Within DFT-r2SCAN, Pd segregated at the Σ9 (114)[1-10] symmetric tilt grain boundary in bcc Mo (one solute atom per 0.84 nm²) (remark: not checked against measurements) is found to have a surface segregation energy from a substitutional site in bulk Mo, solute left at its as-cleaved site (negative if bound) of -1.89 eV.